| Compound | Space group | System | Functional | Remark | Electron effective mass [mₑ] |
|---|---|---|---|---|---|
| monoclinic CuAlSeS | Cc | - | MS0 | - | 0.19 |
| orthorhombic ordered SnS0.5Se1.5 | Pmn21 | - | DFT (LDA) | doubtful | 0.31 |
| tetragonal VPO5 | P4/nmm | 2D sheet, 2 layers | r2SCAN+D3(BJ) | - | 2.20 |
| orthorhombic AgCoF4 | Cmmm | - | PBEsol+U | not the ground state; doubtful | 3.43 |
| triclinic AuGaBrI3 | P1 | 2D sheet, 1 layer | r2SCAN+D3(BJ) | - | 1.55 |
| monoclinic Zr2Sn3Se10 | C2/m | - | r2SCAN+D3(BJ) | - | 0.75 |
| orthorhombic ordered TlOCl0.5Br0.5 | Pmm2 | 2D sheet, 1 layer | r2SCAN+D3(BJ) | - | 0.35 |
| Hg4TeSO8 | P2 | - | DFT (PBEsol) | - | 0.31 |
| monoclinic SnWMoS6 | Cm | 2D sheet, 1 layer | HISS+SOC | - | 0.77 |
| tetragonal BaCa3Sb2O | I4mm | - | HLE16 | - | 0.33 |
| BaCa2MgSn2O8 | P-3 | - | DFT (PBEsol) | - | 0.37 |
| orthorhombic SiSe | Cmc21 | 2D sheet, 1 layer | MVS | - | 0.34 |
| tetragonal NaAgTa2N4 | I-4 | - | DFT (r2SCAN) | - | 0.63 |
| cubic CrAsSe | P213 | - | DFT (PBEsol) | - | 0.39 |
| SrAg2GeS4 | I222 | - | optB88-vdW | - | 0.23 |
| orthorhombic ordered ZnSn0.5Si0.5N2 | Pmn21 | - | DFT (PBEsol) | - | 0.20 |
| tetragonal ordered CdSe0.5Te0.5 | I-42d | - | DFT (r2SCAN) | - | 0.09 |
| tetragonal ScAl3As4S16 | I-4 | - | r2SCAN+D3(BJ)-ATM | - | 0.70 |
| tetragonal Na3GaI4 | I4/mmm | - | BEEF-vdW | - | 0.33 |
| trigonal InGeTe3 | P-31m | - | HSE12 | - | 0.38 |
| CsIBrF | I4/mmm | - | DFT (LDA) | - | 0.33 |
| tetragonal ordered AuBr0.5I0.5 | P42cm | - | HISS | - | 0.45 |
| HgMgZn2Te4 | Pm | - | DFT (PBEsol) | - | 0.08 |
| monoclinic ordered W0.8Mo0.2S1.2Te0.8 | Cm | 2D sheet, 2 layers | rVV10 | - | 0.73 |